compound, space group, system, method, result
rhombohedral TcAg2I6, R-3, "rhenium incorporated on the technetium sublattice, 1 out of 4", r2SCAN meta-GGA, "near-Fermi-level density of states (DOS, window half-width ≈ 0.4 eV) 0.244 states/eV per atom; spin polarization near EF -18.82 %; largest local magnetic moment (spin contribution) 2.391 μB"
rhombohedral SnMo3Nb3Ge, R3, "indium incorporated on the tin sublattice, 1 out of 4", GGA-PBEsol, ΔE_sub 0.75 eV